DFT (PBE) run on TaMnRhAl (space group F-43m) finished: isotropic Poisson ratio (VRH) = 0.276, longitudinal sound velocity v_l (polycrystalline) = 5.883 km/s, transverse wave speed c_T in a polycrystalline solid = 3.271 km/s, Θ_D (elastic) = 448.5 K